B₂Ga₂P₃Sb in R3m | r2SCAN (remark: without LO-TO splitting) | ω_max(Γ) 753 1/cm
Cs2OsO2F4 in C2/m, +1.2% uniaxial strain along [001] | r2SCAN (remark: without LO-TO splitting) | ω_max(Γ) 948 1/cm
BiN2F5 in Immm, +2.4% shear strain between [010] and [100] | rVV10 (remark: doubtful: the cell may not be fully relaxed; without LO-TO splitting) | ω_max(Γ) 2318 1/cm
BaBe2PAs in I4mm | PET-OMAD-S (machine-learned potential) (remark: without LO-TO splitting) | ω_max(Γ) 516 1/cm